Formula  Case  Method  Remark  ⟨ICOHP⟩ of F–Ti bonds, added F bound to 1 Ti [eV]  Mean ICOBI per F–Ti bond, added F with 1 Ti neighbours
fluorinated anatase TiO2(101), with 5.2 terminal F and 5.2 bridging F per nm², after adsorbing 5.2 HF per nm²  1.16 nm^2 surface supercell  r²SCAN+rVV10  a rebuilt layer, which a real surface needn't reach; from a provisional projection  -6.70  1.02